GGA-PBEsol run on CdRh₂In [R3̄m], cell parameters taken from MnRh₂In finished: DOS within ~0.4 eV of EF = 0.343 states/eV per atom, maximum zone-centre phonon frequency ω_max of the modelled cell = 228.9 cm^-1
AM05 run on Sr2Ru4Ge2AsP [Amm2] finished: DOS within ~0.4 eV of EF = 0.469 states/eV per atom
HSE12s run on Lu₃Pd₆Ag₂Au [C2/m] finished: DOS within ~0.4 eV of EF = 0.277 states/eV per atom, alloy formation enthalpy from the P4/mmm parent compounds LuPd₂Ag and LuPd₂Au = 0.378 meV atom⁻¹
optB86b-vdW run on ZrTaN [P4/nmm] finished: DOS within ~0.4 eV of EF = 0.448 states/eV per atom
LDA run on Zn₃CoN [P4/mmm] finished: DOS within ~0.4 eV of EF = 0.455 states/eV per atom, electron spin polarization in an energy window around EF = -7.18 %, highest spin moment of any atom = 0.463 Bohr magnetons
r²SCAN run on Ir₂AgAuSn₈ [I4/mmm], +4.5% shear deformation between [001] and [100] finished: DOS within ~0.4 eV of EF = 0.395 states/eV per atom, E_strain = 3.522 meV atom⁻¹, τ = 1.052 GPa
HSE12s run on TaCr₂ [I4₁/amd] (remark: doubtful: this method may have relaxed the cell to another structure than the given one) finished: DOS within ~0.4 eV of EF = 0.600 states/eV per atom
r²SCAN run on Co₄CuAgAl₂ [Cmmm] finished: DOS within ~0.4 eV of EF = 0.451 states/eV per atom, electron spin polarization in an energy window around EF = -25.56 %, maximum zone-centre phonon frequency ω_max of the modelled cell = 341.9 cm^-1, highest spin moment of any atom = 1.631 Bohr magnetons
r²SCAN run on CuAlGaO₄ [Imma] (remark: doubtful: the cells may differ in a second way, such as a distortion that only some of them made, so their differences needn't come from the stated change) finished: DOS within ~0.4 eV of EF = 0.144 states/eV per atom, maximum zone-centre phonon frequency ω_max of the modelled cell = 724.5 cm^-1
SOGGA11 run on 9R-BaRuO₃ [R3̄m], uniaxially strained by -0.8% along [0001] finished: DOS within ~0.4 eV of EF = 0.579 states/eV per atom, E_strain = 0.512 meV atom⁻¹, σ (uniaxial, tension positive) = -1.574 GPa
LDA (VWN) run on Ti₂CuAg₃ [P6̄m2] finished: DOS within ~0.4 eV of EF = 0.785 states/eV per atom
HSE run on ordered GeTe₀.₅Se₁.₅ [P3̄m1] finished: DOS within ~0.4 eV of EF = 0.459 states/eV per atom
rev-vdW-DF2 run on Mg₂Y₆Ga₃Si [I4mm] finished: DOS within ~0.4 eV of EF = 0.701 states/eV per atom
HSE run on BaRhSiGe₂ [Fmm2] finished: DOS within ~0.4 eV of EF = 0.349 states/eV per atom, alloy formation enthalpy from the I4mm parent compounds BaRhGe₃ and BaRhSi₃ = 17.54 meV atom⁻¹
LDA run on Ge4S3SeTe4 [P3m1] finished: DOS within ~0.4 eV of EF = 0.634 states/eV per atom
GGA-PBEsol run on Ge₂SiC [P3m1] finished: DOS within ~0.4 eV of EF = 0.181 states/eV per atom
LDA run on NiPdCu₈In₂ [Immm] finished: DOS within ~0.4 eV of EF = 0.392 states/eV per atom
r²SCAN run on ZrNb₃Pd₄Ga₄ [Cm] finished: DOS within ~0.4 eV of EF = 0.405 states/eV per atom, maximum zone-centre phonon frequency ω_max of the modelled cell = 263.9 cm^-1, alloy formation enthalpy from the I4mm parent compounds NbPdGa and ZrPdGa = 1.906 meV atom⁻¹
r²SCAN run on Hf4RhAu [P4/mmm] finished: DOS within ~0.4 eV of EF = 0.562 states/eV per atom
GGA-PBEsol run on Ta₅NbN₆ [P6̄2m] finished: DOS within ~0.4 eV of EF = 0.185 states/eV per atom, VRH shear modulus G = 225.2 GPa, E_Hill = 558.9 GPa, maximum zone-centre phonon frequency ω_max of the modelled cell = 671.1 cm^-1, alloy formation enthalpy from the P63/mmc parent compounds NbN and TaN = -2.968 meV atom⁻¹, ν (Hill average) = 0.241
GGA-PBEsol run on ZrPdZn₂ [Imm2] finished: DOS within ~0.4 eV of EF = 0.431 states/eV per atom, maximum zone-centre phonon frequency ω_max of the modelled cell = 226.3 cm^-1
HSE03 run on Cs₂ZnF₅ [P4/mmm] finished: DOS within ~0.4 eV of EF = 0.479 states/eV per atom
vdW-DF-cx run on WTiMo₂Te₈ [Pmm2], under an applied pressure of 1.5 GPa finished: DOS within ~0.4 eV of EF = 0.451 states/eV per atom
GGA-PBEsol run on Ta2AgPd3 [Pm] finished: DOS within ~0.4 eV of EF = 0.645 states/eV per atom, VRH shear modulus G = 76.11 GPa, E_Hill = 204.2 GPa, maximum zone-centre phonon frequency ω_max of the modelled cell = 203.6 cm^-1, ν (Hill average) = 0.341, polycrystalline longitudinal sound velocity = 4.755 km/s
HSE run on HfZr5As8 [I-4] finished: DOS within ~0.4 eV of EF = 0.139 states/eV per atom, alloy formation enthalpy from the I4̄3d parent compounds Hf₃As₄ and Zr₃As₄ = -0.068 meV atom⁻¹
LDA run on Zr2Ta2CoIrSi4 [C222] finished: DOS within ~0.4 eV of EF = 0.866 states/eV per atom, electron spin polarization in an energy window around EF = -3.25 %, highest spin moment of any atom = 0.460 Bohr magnetons
GFN1-xTB (tight binding) run on TiSe₂ [Pbcn], (001) in-plane biaxial strain of -1.6% (remark: doubtful: it relaxed to a cell whose proportions differ from the given one's by over 8%) finished: DOS within ~0.4 eV of EF = 1.720 states/eV per atom, E_strain = 5.126 meV atom⁻¹, direction-averaged in-plane stress σip (positive for tension) = -2.115 GPa
LDA run on Mo₄Ir₃Rh [I4/mmm] finished: DOS within ~0.4 eV of EF = 0.635 states/eV per atom
r²SCAN run on cubic Laves phase TaCo₂ finished: DOS within ~0.4 eV of EF = 1.000 states/eV per atom, electron spin polarization in an energy window around EF = 5.58 %, highest spin moment of any atom = 1.502 Bohr magnetons
HSE run on ScNi3B2 [P6/mmm] finished: DOS within ~0.4 eV of EF = 0.413 states/eV per atom
HSE run on RhCd₂Zn₃ [P4/mmm] finished: DOS within ~0.4 eV of EF = 0.267 states/eV per atom
TM run on CTiV [P-3m1], 2 + 2 superlattice finished: DOS within ~0.4 eV of EF = 0.783 states/eV per atom